DFT results

Al3Ti in I4/mmm, no. 139, Ni_Ti defect, D022 structure
functional: DFT-PBEsol
remark: not checked against measurements
formation energy relative to that of Ni's most stable site (extreme Al-rich limit, where a native defect costs no energy): 0.00 eV
formation energy relative to that of Ni's most stable site (extreme Ti-rich limit, where a native defect costs no energy): 1.08 eV
formation energy relative to that of Ni's most stable site (chemical potentials midway between their two extremes): 0.00 eV

CuAl in C2/m, Ni on Cu's site, the 4i Cu site whose nearest neighbor is Al at 2.38 Å, cell with β = 125°
functional: DFT-r2SCAN
remark: not checked against measurements
formation energy relative to that of Ni's most stable site (extreme Cu-rich limit, where a native defect costs no energy): 0.00 eV
formation energy relative to that of Ni's most stable site (extreme Al-rich limit, where a native defect costs no energy): 0.00 eV
formation energy relative to that of Ni's most stable site (chemical potentials midway between their two extremes): 0.00 eV